- Rh2NiAl [P4/mmm]: r²SCAN length of lattice vector a 4.086 Å, lattice parameter c 3.036 Å
- Sn$_{3}$S$_{5}$Se, substitutional phosphorus impurity at the sulfur site (P$_{\mathrm{S}}$) (site 2 of 2) in a sheet, sublattice concentration 1/20: r²SCAN length of lattice vector a 6.397 Å, thickness between the outermost atoms 3.144 Å, ⟨d⟩ from the doped site to its 3 NNs 2.619 Å, ΔA$_{atom}$/A$_{atom}$ -0.234 %
- In$_{3}$Ga$_{3}$Al$_{2}$Sb$_{8}$ [Cm], substitutional germanium impurity at the gallium site (Ge$_{\mathrm{Ga}}$) (site 1 of 3), sublattice concentration 1/9: r²SCAN length of lattice vector a 7.746 Å, lattice constant b 4.471 Å, lattice parameter c 29.22 Å, ⟨d⟩ from the doped site to its 4 NNs 2.738 Å, relative change in volume per atom 0.620 %
- nickel tantalate [P4$_{2}$/mnm], substitutional arsenic impurity at the nickel site (As$_{\mathrm{Ni}}$), sublattice concentration 1/4: r²SCAN length of lattice vector a 4.761 Å, lattice parameter c 9.173 Å, ⟨d⟩ from the doped site to its 6 NNs 2.155 Å, relative change in volume per atom 2.405 %
- Ti$_{8}$CoNi$_{3}$ [C2/m]: r²SCAN length of lattice vector a 8.452 Å, lattice constant b 8.447 Å, lattice parameter c 5.266 Å, angle between the a and c axes of the conventional cell 113.7 deg
- MgPt$_{5}$P [P4/mmm], substitutional arsenic impurity at the phosphorus site (As$_{\mathrm{P}}$), sublattice concentration 1/4: r²SCAN length of lattice vector a 3.922 Å, lattice parameter c 6.992 Å, ⟨d⟩ from the doped site to its 8 NNs 2.491 Å, relative change in volume per atom 1.112 %
- MgLa2Cu4Si3 [C222], Zn substituting for Si (5-fold site), 1 in 9: r²SCAN length of lattice vector a 5.949 Å, lattice constant b 5.953 Å, lattice parameter c 10.11 Å, ⟨d⟩ from the doped site to its 5 NNs 2.547 Å, relative change in volume per atom 0.522 %
- TaFe$_{4}$Zn [F$\bar{4}$3m]: r²SCAN length of lattice vector a 6.734 Å
- LaNi$_{2}$Al$_{5}$ [Immm]: r²SCAN length of lattice vector a 4.014 Å, lattice constant b 7.011 Å, lattice parameter c 9.663 Å
- Cu$_{4}$ZnAl [C2/m]: r²SCAN length of lattice vector a 8.310 Å, lattice constant b 3.491 Å, lattice parameter c 5.331 Å, theoretical density 7.850 g/cm3, mean nearest-neighbour distance 2.551 Å, angle between the a and c axes of the conventional cell 108.6 deg
- V8Zn [I4/mmm], Cr substituting for V (next to 12 V and 2 Zn), 1 in 24: r²SCAN length of lattice vector a 8.821 Å, lattice parameter c 3.065 Å, ⟨d⟩ from the doped site to its 14 NNs 2.739 Å, relative change in volume per atom -0.600 %
- pyrochlore Lu$_{2}$Ru$_{2}$O$_{7}$: r²SCAN length of lattice vector a 10.05 Å [measured: a = 10.103 Å (pyrochlore)]